{"compound": "dissociation of adsorbed cyclo[C(CH(CH3)2)CH(O)CHC(CH2)CHCH] into cyclo[C(C(CH3)2)CH(O)CHC(CH2)CHCH]* and H* on Ru(0001)", "method": "harmonic transition-state theory on optB88-vdW//rev-vdW-DF2", "remark": "the same calculation in rev-vdW-DF2 missed its lab check on barriers", "log10 of the forward rate constant in s⁻¹ (200 °C)": 5.7, "log10 of the forward rate constant in s⁻¹ (300 °C)": 7.0, "log10 of the forward rate constant in s⁻¹ (400 °C)": 8.0, "log10 of the backward rate constant in s⁻¹ (300 °C, per site at unit coverages)": 6.9}
{"compound": "Mo(cyclo-CCHCHCHCH)* → Mo* + cyclo-CCHCHCHCH* on Mo(111)", "method": "harmonic transition-state theory on rev-vdW-DF2", "remark": "this method missed its lab check on barriers; the saddle has no imaginary mode on a rigid slab", "log10 of the forward rate constant in s⁻¹ (200 °C)": 4.9, "log10 of the forward rate constant in s⁻¹ (300 °C)": 6.3, "log10 of the forward rate constant in s⁻¹ (400 °C)": 7.2, "log10 of the backward rate constant in s⁻¹ (300 °C, per site at unit coverages)": 8.2}